Simulation summary

With r²SCAN on r²SCAN+rVV10 geometries, we obtain for a Si atom (in C4H12NSi; bonded to 2 H and N, and to Ge of the surface) of the adsorbed product of the step SiH2(NEt2)2 → SiH2(NEt2)* + NEt2* on bare Ge(100) p(2×2) surface with tilted dimers (at a coverage of 0.78/nm²) (remark: the product may have lower forms) a Bader charge of Si (ground state) of 2.29 e, a Bader charge of Si (with the core hole, counting its charge) of 1.50 e and an adsorbate's gain of Bader electrons with the core hole (which overstates the charge transfer) of 0.73.
With DLPNO-CCSD(T)/CBS//B3LYP-D4 plus ωB97M-V/SMD solvation, we obtain for the reaction HBr + Al(OH)2(AsH2)(H2O) → AsH3 + AlBr(OH)2(H2O) in aqueous solution (1 molar in pure water, molecules treated as undissociated, explicit solvent omitted) (remark: checked against only a few measurements) a Gibbs energy of reaction at 25 °C of -121.2 kJ/mol.
Calculations on arsenic occupying an indium lattice site near the interface of HfO2 on In-terminated InAs(001) (0.1 Å into the amorphous HfO2 from interface 2, the lower cation-terminated (001) face of InAs against HfO2, at a site bonded to 2 As + 3 O) with HSE06 (remark: one site in one model) yield a net spin moment (charge state 0) of 0.00 μB, a length of the As atom's shortest bond, to O (charge state 0) of 1.796 Å and an intrinsic atomic orbital (IAO) charge of the As atom (charge state 0) of 1.01 e.
Calculations on a substitutional Cu impurity at the Hf site (CuHf) in hafnon (HfSiO4) (charge -1, spin 1, about C2v symmetry, nucleus: Si with 4 O at 1.63 Å, 3.39 Å from the atom with the most spin, mean of 2 alike) with HSE06 (remark: the isotropic part lacks core polarization) yield an isotropic ²⁹Si hyperfine coupling a of -1.79 MHz and an axial ²⁹Si hyperfine coupling b (A∥ = a + 2b) of -0.86 MHz.
With harmonic transition-state theory on optB88-vdW//rev-vdW-DF2, we obtain for the reaction Ru(EtCp)(dmpd)* → Ru(CH3C(CH2)CHC(CH2)CH2)(EtCp)* + H* on Ru(10-15) precovered with 5.9 NH per nm² (1.69 nm² cell, dmpd: 2,4-dimethylpentadienyl) (remark: the same calculation in rev-vdW-DF2 missed its lab check on clean surfaces' barriers; the layer rearranges into a higher form than its reference, and a lower one may exist; the barrier may be far too high, as the path may not begin at the reactant's lowest pose; the search may have missed a lower arrangement of the layer; may be too fast, as any rise to the separated fragments isn't counted) a log10 of the forward rate constant in s⁻¹ (200 °C) of -1.2, a log10 of the forward rate constant in s⁻¹ (300 °C) of 1.2 and a log10 of the forward rate constant in s⁻¹ (400 °C) of 3.0.
Calculations on a P–Li defect pair (PN–LiGa) in wurtzite GaN (P6_3mc) (C3v-symmetric defect, net charge -2) with PBEsol at r²SCAN's lattice yield a mean distance from Li to 3 N neighbours (for the defect's Li) of 1.989 Å.
With rev-vdW-DF2, we obtain for MoOBr2(ads) → MoOBr(ads) + Br(ads) on Mo3Si(110) (Si termination, O precoverage 11.8 nm⁻²) (supercell area of 1.35 nm²) (remark: this method missed its lab check on clean surfaces' barriers; the surface itself rearranges; the layer rearranges into a higher form than its reference, and a lower one may exist; the layer has a lower arrangement that the search missed; the saddle has no imaginary mode on a rigid slab) an activation barrier from the adsorbed reactant of 0.18 eV.
Calculations on an In atom (bonded to 6 O at 2.01 to 2.37 Å) in amorphous oxide with a metal composition of In:Ga:Zn = 2:3:1 (pristine, quenched model 6) with r2SCAN (remark: such values missed their lab check, which had only other elements; a learned potential made the glass) yield a quadrupole coupling C_Q of ¹¹⁵In of -310 MHz and a field-gradient asymmetry η of 0.58.
With r²SCAN+rVV10//rev-vdW-DF2, we obtain for Al(CH3CH(CH2)CH3)2(CH2CHCH2)(a) → Al(CH3CH(CH2)CH3)(CH2CHCH2)(a) + CH3CH(CH2)CH3(a) on NiAl(100), Al-terminated (remark: the same calculation in rev-vdW-DF2 missed its lab check) an activation barrier from the adsorbed reactant of 0.53 eV and an energy of the transition state relative to the gas-phase reactant of -2.72 eV.
Calculations on the Mo(C5H4-tBu)2H2 molecular crystal (molecular solid crystallizing in P-1, primitive cell containing 2 formula units) with r²SCAN+rVV10//rev-vdW-DF2 (remark: the same calculation in rev-vdW-DF2 missed its lab check on differences between like compounds) yield a sublimation enthalpy at 298 K of 120.6 kJ/mol.
With LAK ΔSCF on r²SCAN geometries, we obtain for an O atom (bonded to 1 Al at 1.84 Å, 2 Zr at 2.12 to 2.29 Å and 1 W at 2.31 Å; bonded to the added Al; 1.4 Å outside the electrode's outer plane that the polarization points towards) at Al on W's site (0.6 Å outside the electrode's outer plane that the polarization points towards) in a stack of orthorhombic Hf0.5Zr0.5O2 MIM structure (W(001) electrodes, O excess of 6.0 atoms/nm²) (remark: atoms' shifts narrowly missed their lab check; one small model of the interface; the stack has a lower, rebuilt form; the oxide's binding energies are probably too high) a core-level O 1s binding energy (from the Fermi level, calibrated to one measured line) of 530.58 eV.
With binary-encounter-Bethe (BEB) theory on G0W0 levels//ωB97X-D3(BJ), we obtain for gaseous SiMe2(NHtBu) (name: (tert-butylamido)dimethylsilicon) (remark: not checked against measurements) a total electron-impact ionization cross section at 50 eV of 23.6 Å², a total electron-impact ionization cross section at 70 eV of 24.7 Å², a total electron-impact ionization cross section at 100 eV of 23.7 Å², a total electron-impact ionization cross section at 200 eV of 18.4 Å², a total electron-impact ionization cross section at 500 eV of 10.6 Å² and a total electron-impact ionization cross section at 1000 eV of 6.38 Å².
Calculations on layered hexagonal (held flat) ZnO with Co on 4.17% of the cation sites (stress-free, one quasi-random Zn46Co2O48 cell) with LDA (remark: the same calculation in HSE06 missed its lab check) yield a calculated band gap (counting any defect levels) of 0.00 eV.
Calculations on the surface reaction Al(CH3)3_ads → Al(CH3)2_ads + CH3_ads on Ni2Al3(10-11), Al termination with harmonic transition-state theory on optB88-vdW//rev-vdW-DF2 (remark: the same calculation in rev-vdW-DF2 missed its lab check on barriers; the saddle has no imaginary mode on a rigid slab) yield a log10 of the forward rate constant in s⁻¹ (200 °C) of 12.8, a log10 of the forward rate constant in s⁻¹ (300 °C) of 12.8, a log10 of the forward rate constant in s⁻¹ (400 °C) of 12.8, a log10 of the backward rate constant in s⁻¹ (300 °C, per site at unit coverages) of 7.5 and a log10 of the reaction probability per collision from the gas (300 °C) of 0.0.
With r2SCAN, we obtain for an O atom (bonded to 3 In and 1 Zn; 3.09 Å from the defect) at an O vacancy (charge +2; the missing O was bonded to 3 In; nearest metals In at 1.9 Å, In at 2.2 Å, In at 2.5 Å, In at 3.0 Å and In at 3.2 Å) in amorphous ternary oxide containing indium and zinc in a mole ratio of 2 to 1 (remark: such values missed their lab check; a learned potential made the glass; the sign means little, as η is near 1) a quadrupole coupling C_Q of ¹⁷O of 3.18 MHz and a field-gradient asymmetry η of 0.96.
With HSE06, we obtain for a substitutional Te impurity at the O site (TeO) in monoclinic HfO2 (P2_1/c) (charge -1, spin 1/2, on the O site with 3 Hf at a mean 2.08 Å, about C1 symmetry, nucleus: Hf with 7 O at 2.05 to 2.28 Å, 5.45 Å from the atom with the most spin) a net spin on the atom (in its Voronoi cell) of 0.005 electrons and a net d spin on the atom (in its PAW sphere) of 0.004 electrons.
With r²SCAN with a full core hole, we obtain for an O atom (neighbours Ga at 1.98 Å (which has 5 O), In at 2.08 Å (5 O), In at 2.24 Å (6 O), Zn at 2.30 Å (5 O)) in low-density non-crystalline InGaZnO4 (mass density 5.53 g/cm³) (pristine structure from quench run 7, 1 eV line broadening, absolute energy scale set by the measured peak of ZnO) (remark: such values missed their lab check; a learned potential made the glass) an onset of the O K-edge absorption (where the cross-section reaches 0.25 Mb) of 531.70 eV, a centroid of the O K-edge absorption (over 528 to 548 eV) of 538.17 eV and a peak energy of the O K-edge absorption (the only peak) of 534.5 eV.
Calculations on N on O's site next to Y on Al's site in α-Al2O3 (R-3c) (charge +1) with r2SCAN (remark: such values missed their lab check) yield an initial-state O 1s binding-energy shift from the perfect crystal (one atom 3.9 Å from the defect's centre) of 0.59 eV, an initial-state O 1s binding-energy shift from the perfect crystal (one atom 4.1 Å from the defect's centre, the lower in value of 2 sorts there) of 0.52 eV, an initial-state O 1s binding-energy shift from the perfect crystal (one atom 4.1 Å from the defect's centre, the higher in value of 2 sorts there) of 0.84 eV and an initial-state O 1s binding-energy shift from the perfect crystal (one atom 5.0 Å from the defect's centre) of 0.57 eV.
With r²SCAN+rVV10, we obtain for the reaction Si-C + H2 → Si-H + H-C of one molecule with one Si-C bond in amorphous hydrogenated silicon carbonitride (a-SiCN:H) containing 21 at.% hydrogen (Si46N32C26H28 model) (one site picked for a low product, d(Si–C) = 1.9 Å, CN(attacked Si) = 2 N + 2 C, CN(leaving C) = 3 Si, ∠Si–C–Si = 110° and 117° to this bond) (remark: barely checked against measurements; the glass is a bond-switching model; other bonds change too; this glass's gap and easiest reactions may be those of defects; probably about 0.2 eV too low, to judge by coupled cluster on molecules) a transition-state energy (relative to the free gas and the empty glass) of 2.43 eV and an activation barrier (from the molecule's lowest state beside the bond) of 1.65 eV.
Calculations on gaseous AsI (name: arsenic monoiodide) with binary-encounter-Bethe (BEB) theory on Hartree-Fock orbitals with an ωB97M-V threshold (remark: this method missed its lab check) yield a peak total electron-impact ionization cross section of 9.68 Å².
Calculations on Hf on Zr's site next to Y on Zr's site in monoclinic ZrO2 (P21/c) (charge +1, spin 1, about C1 symmetry, nucleus: Y with 7 O at 2.17 to 2.37 Å, part of the defect, 2.37 Å from the atom with the most spin) with HSE06 yield a net spin on the atom (in its Voronoi cell) of -0.006 electrons, a net s spin on the atom (in its PAW sphere) of -0.001 electrons, a net p spin on the atom (in its PAW sphere) of -0.004 electrons, a net d spin on the atom (in its PAW sphere) of -0.009 electrons and a net f spin on the atom (in its PAW sphere) of 0.001 electrons.
Calculations on a two-Si-coordinated N dangling bond with extra F near the interface of Si3N4 and the polar faces of GaN (a-Si3N4/GaN(000-1) N-face, interface 2, 1.8 Å into the a-Si3N4) with HSE06 (remark: one site in one model) yield a net spin moment (charge state +1) of 1 μB, a length of the F atom's shortest bond, to N (charge state +1) of 1.447 Å, an intrinsic atomic orbital (IAO) charge of the F atom (charge state +1) of -0.23 e and a largest Hirshfeld spin of one atom, on N (charge state +1) of 0.76 μB.
Calculations on the aqueous cleavage of the Si-H bond of Si(SiH3)3-H (a cluster model of silicon) by HF2⁻ (no further explicit waters, etchant at 1 mol/L, associative path) with ωB97M-V/C-PCM//B3LYP-D4 (remark: this method missed its lab check; with so few waters the barrier may be far off) yield a Gibbs energy barrier at 25 °C (largest rise from the reactants or any minimum reached first) of 76.4 kJ/mol and a log10 of the Eyring rate per bond in s⁻¹ (25 °C, 1 mol/L of etchant) of -0.6.
Calculations on an O atom (bonded to 3 Ga; 3.24 Å from the defect) at an O vacancy (charge 0; the missing O was bonded to 3 Ga; nearest metals Ga at 1.6 Å, Ga at 1.6 Å, Ga at 2.7 Å, Ga at 3.1 Å and Ga at 3.6 Å) in glassy Ga2O3 with r2SCAN (remark: not checked against measurements; a learned potential made the glass; with the core hole its sign may differ) yield an initial-state O 1s binding-energy shift (relative to its element's mean in the defect-free film) of -0.25 eV and an initial-state O 1s binding-energy shift (relative to the same atom without the defect) of -0.34 eV.